- (110)-oriented CrW3 surface (#225), film 6.5 angstroms in thickness: DFT-LDA (remark: doubtful) average DOS within approximately ±0.2 eV of the Fermi level 0.995 states/eV per atom
- Pt2NiCo5Fe6 (#38): GGA-PBEsol average bond length from Ni to its 8 closest atoms 2.425 Å
- Ga4InP4As (#8): GGA-PBEsol hole conductivity effective mass (directional harmonic mean) 0.174 m0, shear modulus (VRH average) 45.65 GPa, Young's modulus (Voigt–Reuss–Hill average) 114.4 GPa, isotropic Poisson ratio (VRH) 0.254, theoretical Vickers hardness (Hv, empirical model) 6.893 GPa
- Zn3AuSr (#107): r2SCAN+SOC average DOS within approximately ±0.4 eV of the Fermi level 0.468 states/eV per atom
- Ni4Ti (#87): HSE06 hybrid DFT computed energy gap 0.0 eV
- VCaF4 (#109), oxygen atom occupying a fluorine lattice site (O_F) (next to 1 Ca and 2 V), 1 in every 16 substituted: HSE06 hybrid DFT unit cell dimension a 7.033 Å, cell parameter along the c axis 6.766 Å, average distance from the dopant site to its 3 nearest neighbors 2.032 Å, change in cell volume per atom -1.945 %
- Bi4As2S3 (#164), tellurium atom occupying an arsenic lattice site (Te_As), 1 in every 8 substituted: r2SCAN+D3(BJ) substitution energy 0.3 eV
- Ta2O5 (Cmmm), Ir substituting for Ta, 1 in 8: B3PW91 (remark: doubtful: differences from other cells or methods may come from unequal k-meshes, smearings or other settings) maximum spin magnetic moment on a single atom 1.059 Bohr magnetons
- Nb2AsP (#5), tantalum atom occupying a niobium lattice site (Ta_Nb) (site 5 of 5), 1 in every 16 substituted: evGW@r2SCAN (remark: doubtful: the k-points may have missed a band edge, or a crossing of bands) computed largest energy gap near the Fermi level 0.220 eV, computed electronic gap between occupied and empty levels 0.220 eV
- MnCeSi (#129), neutral missing manganese atom (v_Mn), relative to the pure elements, supercell of 24 atoms: HSE06 hybrid DFT (remark: doubtful: it includes the strain energy of another functional's geometry) energy of formation -0.5 eV
- GaAl7P3As5 (Pm), neutral Al vacancy (site 6 of 7), 32-atom cell, from the pure elements: DFT-LDA (remark: doubtful: it includes the strain energy of another functional's geometry) energy of formation 4.6 eV
- HfNi7As2 (I4/mmm), neutral Hf vacancy, 50-atom cell, from the pure elements: HSE06 hybrid DFT (remark: doubtful: it includes the strain energy of another functional's geometry) energy of formation 3.7 eV
- thortveitite-type Sc2Ge2O7, tin atom occupying a scandium lattice site (Sn_Sc), 1 in every 6 substituted: SOGGA11 computed largest energy gap near the Fermi level 2.795 eV, computed electronic gap between occupied and empty levels 0.022 eV
- In3Se2 (Fdd2), (100) surface, 6.1 Å film: GGA-PBEsol surface formation energy 0.3 J/m2
- (10-10)-oriented Fe3CrSb4 surface (#164), film 3.4 angstroms in thickness: HSE06 hybrid DFT net magnetization 1.6 Bohr magnetons per atom
- AuSnSb (F-43m): mBEEF average DOS within approximately ±0.4 eV of the Fermi level 0.363 states/eV per atom
- La5Ag4 (C2/m): vdW-DF-cx average DOS within approximately ±0.2 eV of the Fermi level 1.289 states/eV per atom
- AlGa4Ni (#140), zinc atom occupying a gallium lattice site (Zn_Ga), 1 in every 16 substituted: r2SCAN+SOC (remark: doubtful) substitution energy 0.2 eV
- Co5Ta4 (#139): r2SCAN meta-GGA average DOS within approximately ±0.2 eV of the Fermi level 0.961 states/eV per atom
- (100)-oriented Al3In2N5 surface (#5), film 7.3 angstroms in thickness: HSE06 hybrid DFT surface formation energy 2.7 J/m2
- W2S2SeTe (Cm), sheet, 1 layer: HSE06+D3 (remark: doubtful) VBM depth below vacuum 5.8 eV
- TaHf2Si2 (#127): r2SCAN meta-GGA enthalpy of formation -0.8 eV/atom
- HfTi4W (Cmmm): HSE06 hybrid DFT average DOS within approximately ±0.4 eV of the Fermi level 0.827 states/eV per atom, mixing enthalpy with respect to Cmmm Ti5W and Cmmm Hf5W 11.38 meV atom⁻¹
- SnRb2As2 (#72), germanium atom occupying an arsenic lattice site (Ge_As), 1 in every 12 substituted: r2SCAN+D3(BJ)-ATM (remark: doubtful: it includes the strain energy of another functional's geometry) substitution energy 1.4 eV